Simulation summary

C₁₃H₁₈ClNO₂S (space group P1̄, No. 2) by r2SCAN+rVV10 → N-site Vzz -10.3 ×10²¹ V/m², EFG asymmetry parameter η at the N site 0.31, magnitude of the N quadrupole coupling constant 5.09 MHz, highest-frequency N NQR line 4.21 MHz, S-site Vzz 3.35 ×10²¹ V/m², EFG asymmetry parameter η at the S site 0.15
Cs2Rb2OI2 (space group I4/mmm) by r2SCAN+rVV10 → Cs-site Vzz -13.2 ×10²¹ V/m², EFG asymmetry parameter η at the Cs site 0.00, magnitude of the Cs quadrupole coupling constant 1.09 MHz, highest-frequency Cs NQR line 0.235 MHz, Rb-site Vzz -15.9 ×10²¹ V/m², EFG asymmetry parameter η at the Rb site 0.17